Formula  Symmetry  Functional  Result  experimental value
CsTaTe3  P63/mmc  r²SCAN+rVV10  theoretical density 6.50 g/cm³; atomization energy per atom 4.07 eV per atom; total density of states (TDOS) at EF 0.36 per eV per atom  -
CsNaO  Pmn21  r²SCAN+rVV10  theoretical density 4.24 g/cm³; energy relative to competing phases 72 meV atom⁻¹; atomization energy per atom 2.80 eV per atom  -
PbIn2Te4  I-4  r2SCAN meta-GGA  theoretical density 5.57 g/cm³; energy relative to competing phases 68 meV atom⁻¹; atomization energy per atom 2.79 eV per atom  -
BiAuO2  Cmcm  r2SCAN meta-GGA  theoretical density 10.26 g/cm³; energy relative to competing phases 259 meV atom⁻¹; atomization energy per atom 3.45 eV per atom  -
PtIn2I6  Fm-3m  r²SCAN+rVV10  theoretical density 6.03 g/cm³; energy relative to competing phases 235 meV atom⁻¹; atomization energy per atom 2.55 eV per atom  -
LaSbN2  C2/c  r²SCAN+rVV10  theoretical density 7.06 g/cm³; atomization energy per atom 4.87 eV per atom  -
GaAl7  Fm-3m  r2SCAN meta-GGA  theoretical density 3.35 g/cm³; energy relative to competing phases 35 meV atom⁻¹; atomization energy per atom 3.47 eV per atom; total density of states (TDOS) at EF 0.37 per eV per atom  -
LiMgPdSn  F-43m  GGA-PBEsol  theoretical density 6.41 g/cm³; total density of states (TDOS) at EF 0.27 per eV per atom  -
α-NaVO2  -  r²SCAN+U  theoretical density 4.21 g/cm³; energy relative to competing phases -68 meV atom⁻¹  -
TaHS  R-3m  r2SCAN meta-GGA  theoretical density 8.61 g/cm³; energy relative to competing phases 69 meV atom⁻¹; atomization energy per atom 5.09 eV per atom; total density of states (TDOS) at EF 0.46 per eV per atom  -
Cs11Lu5W12O49  R3m  r2SCAN meta-GGA  theoretical density 5.68 g/cm³; energy relative to competing phases 54 meV atom⁻¹; atomization energy per atom 6.03 eV per atom  -
CaIr2Ge2  I4/mmm  r²SCAN+rVV10  theoretical density 10.68 g/cm³; energy relative to competing phases -104 meV atom⁻¹; atomization energy per atom 5.83 eV per atom; total density of states (TDOS) at EF 0.25 per eV per atom  -
Sc2Ir2CdSb2  P-4m2  r²SCAN+rVV10  theoretical density 10.17 g/cm³; atomization energy per atom 5.01 eV per atom; total density of states (TDOS) at EF 0.027 per eV per atom  -
La4AlCl3  Pm-3m  r²SCAN+rVV10  theoretical density 5.35 g/cm³; energy relative to competing phases 36 meV atom⁻¹; atomization energy per atom 4.63 eV per atom; total density of states (TDOS) at EF 0.67 per eV per atom  -
calcium bromide  Pbcn  r²SCAN+rVV10  theoretical density 3.45 g/cm³; energy relative to competing phases 5 meV atom⁻¹; atomization energy per atom 4.02 eV per atom  CaBr2 (Pnnm): density = 3.35 g/cm³ (298 K), cohesive energy = 3.76 eV per atom (heats of formation)
Sr2PdH6  Fmmm  r2SCAN meta-GGA  theoretical density 4.14 g/cm³; energy relative to competing phases 50 meV atom⁻¹; atomization energy per atom 2.94 eV per atom  -
rhombohedral yttrium oxyfluoride  R-3m  r²SCAN+D4  theoretical density 5.26 g/cm³; energy relative to competing phases -29 meV atom⁻¹  density = 5.23 g/cm³ (rhombohedral, powder, X-ray density, X-ray diffraction)
Rb2PdBr4  P4/mmm  r²SCAN+rVV10  theoretical density 3.94 g/cm³; energy relative to competing phases -3 meV atom⁻¹; atomization energy per atom 3.05 eV per atom  -
SeIBr2  Imm2  r2SCAN meta-GGA  theoretical density 4.19 g/cm³; energy relative to competing phases 105 meV atom⁻¹; atomization energy per atom 1.61 eV per atom; total density of states (TDOS) at EF 0.14 per eV per atom  -
alpha-silicon nitride  -  r2SCAN meta-GGA  theoretical density 3.19 g/cm³; energy relative to competing phases -497 meV atom⁻¹; atomization energy per atom 6.02 eV per atom  density = 3.18 g/cm³ (α hexagonal, theoretical density), cohesive energy = 3993.2 kJ/mol, or 5.9124 eV per atom (α)
kotulskite (palladium monotelluride)  P63/mmc  r2SCAN meta-GGA  theoretical density 8.94 g/cm³; energy relative to competing phases 23 meV atom⁻¹; atomization energy per atom 3.54 eV per atom; total density of states (TDOS) at EF 0.53 per eV per atom  density = 9.18 g/cm³ (kotulskite, nickeline type), cohesive energy = 626 kJ/mol, or 3.24 eV per atom (heats of formation)
Na2HfF6  P321  r2SCAN meta-GGA  theoretical density 4.28 g/cm³; energy relative to competing phases 24 meV atom⁻¹; atomization energy per atom 5.17 eV per atom  -
TiMoBC  Cmcm  r²SCAN+rVV10  theoretical density 6.70 g/cm³; energy relative to competing phases -15 meV atom⁻¹; atomization energy per atom 7.02 eV per atom; total density of states (TDOS) at EF 0.29 per eV per atom  -
LaMg2Al  F-43m  r2SCAN meta-GGA  theoretical density 3.67 g/cm³; energy relative to competing phases 75 meV atom⁻¹; atomization energy per atom 2.95 eV per atom; total density of states (TDOS) at EF 0.27 per eV per atom  -